[PBEsol ΔSCF on r2SCAN+rVV10 geometries] bare RuAl(110) surface, surface Ru atom (bonded to 6 Al and 4 Ru, and to O and N of the adsorbate; 0.1 Å above the adsorbate-free surface's top heavy atom) beside intact adsorbed Co(CO)3(NO), coverage = 1.00/nm2 (remark: its lab check passed, but had no case like this; at best metastable, as a reacted form is lower): Ru 3d5/2 relative binding energy (substrate line set to zero) = 0.44 eV